{"compound": "a single Ni adatom on Ni(110)", "method": "transition-state theory on r2SCAN+rVV10 with RPBE's prefactor", "remark": "this method missed its lab check on barriers; the prefactor is assumed, and may be tenfold off", "per-path rate constant for adatom exchange with a surface atom at 25 °C [s⁻¹]": 31000, "per-path rate constant for adatom exchange with a surface atom at 100 °C [s⁻¹]": 1.1e+06, "per-path rate constant for adatom exchange with a surface atom at 250 °C [s⁻¹]": 7e+07, "per-path rate constant for adatom exchange with a surface atom at 400 °C [s⁻¹]": 6.8e+08}
{"compound": "low-density amorphous form of SiO₂", "system": "reaction Si-O + HF → Si-F + H-O of one molecule with one Si-O bond, site selected as typical, Si–O distance 1.62 Å, first shell of 4 O for the attacked Si and 2 Si for the leaving O, Si–O–Si = 129°", "method": "rev-vdW-DF2 on r2SCAN+rVV10 geometries", "remark": "not checked against measurements; the glass is a bond-switching model", "pre-reaction complex (PRC) formation energy from the free gas molecule and the empty glass host [eV]": -0.41}